Calculated properties

DFT (LDA) run on ordered Zr0.5Ti0.5Te2 (P2/m), sulfur incorporated on the tellurium sublattice (STe) (next to 1 Ti and 2 Zr), 1 in every 16 substituted finished: substitution energy = -1.13 eV
r²SCAN+rVV10 run on PbSn2Se2Te (P3m1), (11-20) surface, 8.6 Å film finished: calculated band gap = 1.06 eV
r²SCAN+D3(BJ) run on A15 AuV3, lutetium incorporated on the gold sublattice (Lu_Au), 1 in every 8 substituted finished: substitution energy = 2.28 eV
DFT (r2SCAN) run on Cu3PS2Se2 (Pmn2_1), bismuth incorporated on the selenium sublattice (BiSe) (site 1 of 2), 1 in every 8 substituted finished: lattice constant a = 7.338 Å, lattice constant b = 6.603 Å, lattice constant c = 6.306 Å, mean distance from the doped site to its 4 nearest neighbours = 2.617 Å, change in volume per atom = 2.099 %
DFT (r2SCAN) run on sodium lanthanum tantalum oxide NaLa2TaO6 (R3) finished: lattice constant a = 5.851 Å, lattice constant c = 14.22 Å
r²SCAN+rVV10 run on TiNb2Cu (P4mm), (110) surface, 4.6 Å film finished: work function = 4.38 eV
BLYP run on CdHg6S4SeTe2 (Cm) finished: calculated band gap = 0.00 eV
DFT (LDA) run on silver tin antimonide AgSn4Sb5 (I4/mmm), (110) surface plane, 12.0 Å thick film (remark: doubtful: it includes the strain energy of another functional's geometry) finished: surface energy = 0.42 J/m2
optPBE-vdW run on kesterite CZTSe, vanadium incorporated on the copper sublattice (site 1 of 2), 1 in every 8 substituted (remark: doubtful: the moment doesn't fit the electron count, so bands are partly filled on this k-mesh) finished: net spin moment of the cell = 2.604 μB, largest spin moment on one atom = 2.221 μB
hybrid DFT (HSE06) run on TiPdAl (P63/mmc), (10-10) surface, 11.5 Å film finished: work function = 4.89 eV
DFT (r2SCAN) run on Cd5Hg2InS12Zn4 (P3m1), far configuration finished: lattice constant a = 8.084 Å, lattice constant c = 20.19 Å, shortest distance between the two In atoms = 7.067 Å
PET-OMat-S (machine-learned potential) run on (010) intermetallic Co2Ag3Al3 surface (Cm), 5.7 Å thick film finished: surface energy = 1.20 J/m2
MS0 run on Sn2Si4C3Ge3 (P1), neutral C vacancy (next to 3 Si and 1 Sn), 24-atom cell, from the pure elements (remark: doubtful: it includes the strain energy of another functional's geometry) finished: formation energy = 0.30 eV
DFT (r2SCAN) run on barium zinc silicide Ba3Zn4Si4 (C2/m), aluminum incorporated on the zinc sublattice (AlZn) (4-fold site), 1 in every 12 substituted finished: density of states within about 0.4 eV of the Fermi level = 0.306 states/eV per atom
DFT (r2SCAN) run on ordered Mg0.5Zn0.5Se (Pna2_1) finished: volume = 24.5 Å³/atom
DFT-PBEsol run on intermetallic Pt9AlSn2 (P4/mmm), neutral aluminum antisite on the tin site (AlSn), 24-atom supercell, elemental reference states finished: formation energy = -1.07 eV
HSEsol run on SrLaIr2Ga2 (P-3m1), (11-20) surface, 4.3 Å film (remark: doubtful: it includes the strain energy of another functional's geometry) finished: surface energy = 1.02 J/m2
MACE-MPA-0 (machine-learned potential) run on Cl3IPdRb2 (Amm2), neutral chlorine vacancy (VCl) (site 1 of 2), 28-atom supercell, elemental reference states finished: formation energy = 2.33 eV
DFT (r2SCAN) run on tin(IV) sulfide (Fd-3m) finished: volume = 23.6 Å³/atom
HSEsol run on (101) intermetallic YMn2Ga4 surface (I4/mmm), 4.0 Å thick film finished: calculated band gap = 0.00 eV
hybrid DFT (HSE06) run on Ag2Al2O3S (C2) finished: volume = 14.7 Å³/atom
optB88-vdW run on ordered PuSb0.5P0.5 (P4/mmm) (remark: doubtful: it includes the strain energy of another functional's geometry) finished: energy of mixing from PuSb and PuP in the Fm-3m structure = 133.0 meV/atom
hybrid DFT (HSE06) run on (11-20) SSeTlY surface (P6_3mc), 10.1 Å thick film finished: mean distance to the nearest neighbour = 2.785 Å, distance between the film's outermost nuclei = 9.570 Å, shortest distance between two atoms = 2.578 Å
DFT (r2SCAN) run on GdCuIn (P-62m), (10-10) surface, 12.8 Å film finished: net magnetic moment = 2.65 μB/atom
r²SCAN+SOC run on GeLi2O5V (P4/nmm), magnesium incorporated on the lithium sublattice (Mg_Li), doped with 25% magnesium finished: net spin moment of the cell = 2.999 μB, largest spin moment on one atom = 1.444 μB, largest orbital moment on one atom, in size = 0.025 μB
HISS+SOC run on barium lanthanum silver sulfide BaLaAgS3 (P2_1/m), (010) surface plane, 8.5 Å thick film finished: calculated smallest direct gap = 3.241 eV
hybrid DFT (HSE06) run on Al3As5BIn (R3m) (remark: doubtful: the gap is so narrow that the bands may be inverted) finished: hole mass (harmonic mean over directions) = 0.239 m_e
LC-ωPBE run on Ag2FeSnSe4 (Pmn21), Pb substituting for Sn, 1 in 4 finished: calculated widest gap near the Fermi level = 5.543 eV, calculated gap between filled and empty levels = 5.543 eV, net spin moment of the cell = 0.000 μB, largest spin moment on one atom = 3.568 μB
HSEsol run on (10-10) intermetallic TiTa6Nb2 surface (P-3m1), 8.0 Å thick film finished: work function = 3.91 eV
r²SCAN+SOC run on Ge7Si4C (Cm), neutral H interstitial, 36-atom cell, from the pure elements (remark: doubtful: it includes the strain energy of another functional's geometry) finished: formation energy = -0.64 eV
MS1 run on Rh4Sn3As (Pm), Pt substituting for Rh (next to 1 As, 2 Rh and 5 Sn), 1 in 16 finished: density of states within about 0.4 eV of the Fermi level = 0.387 states/eV per atom
DFT-PBEsol run on titanium gallium carbide Ti6GaC (R-3), (11-20) surface plane, 11.6 Å thick film finished: surface energy = 2.17 J/m2